PBEsol run on Fe (Im-3m), (100) cleavage through a layer of substitutional Si on Fe sites, 3.22 Si atoms/nm² (1 per 4 primitive surface cells), charge-neutral supercell, cleaved between atomic layers 1.39 Å apart, Si on the relaxed cleavage surface finished: work function (of the face with Si) = 4.0 eV
r2SCAN run on Cu (Fm-3m), (100) cleavage through a layer of substitutional Zr on Cu sites, 3.92 Zr atoms/nm² (1 per 4 primitive surface cells), charge-neutral supercell, cleaved between atomic layers 1.79 Å apart, Zr on the relaxed cleavage surface finished: work function (of the face with Zr) = 3.5 eV
r2SCAN run on Cu₃Au (Pm-3m), (100) surface plane, L12 structure, 18.7 Å slab, relaxed in the 1×1 cell, cut between atomic planes 1.87 Å apart, with Cu outermost on one side and Cu and Au on the other finished: work function (on the side cut with Cu outermost) = 4.5 eV, work function (on the side cut with Cu and Au outermost) = 4.8 eV